compound	case	functional	carbon–hydrogen bond length [Å]	bonded C–C distance [Å]
clean NiAl(110) surface	C atom (bonded to 3 H and C; 3.7 Å above the adsorbate-free surface's top heavy atom) of intact adsorbed iPrOH, coverage 1.08 per nm²	r²SCAN+rVV10	1.09	1.51